Calculated properties

Within DFT-PBEsol, LaAuGe (P-6m2) is found to have a volumetric mass density of 9.723 g/cm³, a ⟨d<sub>NN</sub>⟩ of 2.794 Å, a lattice parameter along the a axis of 4.418 Å, a lattice constant c of 4.127 Å and a mean bond length between the La site and its 12 nearest neighbours of 3.281 Å.
Within BLYP, CaAgZnAl<sub>2</sub> (No. 44) is found to have a D(E) averaged from about 0.2 eV below to about 0.2 eV above E<sub>F</sub> of 0.468 states/eV per atom.
Within HSE03, Lu<sub>2</sub>B (No. 225) is found to have a theoretical band gap of 0.00 eV.
Y<sub>3</sub>Ru<sub>2</sub>Au (No. 123) (+3% [100] uniaxial strain) was studied in DFT-HSE06, where its min. optical phonon freq. at Γ (imag. as negative) equals 64.12 1/cm.
Within r²SCAN+SOC, TlMgGaCl<sub>6</sub> (No. 149) (with the lattice vectors of TlMgInCl<sub>6</sub>) is found to have a theoretical band gap of 3.59 eV.
RuTiCN (No. 38) was studied in BEEF-vdW, where its D(E) averaged from about 0.2 eV below to about 0.2 eV above E<sub>F</sub> equals 0.672 states/eV per atom.
Within Stillinger-Weber (force field), HgZn<sub>4</sub>STe<sub>4</sub> (No. 160) (+1% [1-100] uniaxial strain) is found to have an elastic strain energy of 0.480 meV/atom and a uniaxial stress (tension positive) of 0.551 GPa.
Within HSEsol, CsRb<sub>2</sub>KH<sub>4</sub> (No. 65) is found to have an electron band mass of 0.48 m_0.
Within DFT-r2SCAN, Bi<sub>2</sub>TeS<sub>3</sub> (No. 1) is found to have a formation energy of -0.28 eV per atom.
ZrTiTa<sub>2</sub>Ge<sub>2</sub> (No. 107) was studied in GAM, where its D(E) averaged from about 0.4 eV below to about 0.4 eV above E<sub>F</sub> equals 0.539 states/eV per atom.
Cs<sub>2</sub>Bi<sub>2</sub>O<sub>5</sub> (No. 1) was studied in MACE-MPA-0+D3(BJ) (machine-learned potential), where its compression modulus equals 24 GPa.
W<sub>8</sub>Hg (No. 139) (+3.6% [001] uniaxial strain) was studied in SG4, where its D(E) averaged from about 0.2 eV below to about 0.2 eV above E<sub>F</sub> equals 0.767 states/eV per atom, its elastic strain energy equals 19.03 meV/atom and its uniaxial stress (tension positive) equals 10.21 GPa.
CdHgZn3S5 (R3m) was studied in PET-OMat-S+D3(BJ) (machine-learned potential), where its C44 equals 22.16 GPa, its ν<sub>H</sub> equals 0.337, its longitudinal wave velocity of the polycrystalline aggregate equals 4.407 km/s, its transverse wave speed c<sub>T</sub> in a polycrystalline solid equals 2.186 km/s and its Debye temperature from elastic wave velocities equals 261.6 K.
LaCoNiAs<sub>2</sub> (No. 119) (-3% [001] uniaxial strain) was studied in DFT-r2SCAN (remark: doubtful: it relaxed to a cell whose proportions differ from the given one's by over 8%), where its V/N equals 17.5 Å^3/atom.
Hf<sub>2</sub>B<sub>3</sub>C (No. 44) was studied in DFT-r2SCAN, where its D(E) averaged from about 0.2 eV below to about 0.2 eV above E<sub>F</sub> equals 0.273 states/eV per atom.
TiSi2C3 (P3m1) was studied in DFT-r2SCAN, where its min. optical phonon freq. at Γ (imag. as negative) equals 141.8 1/cm.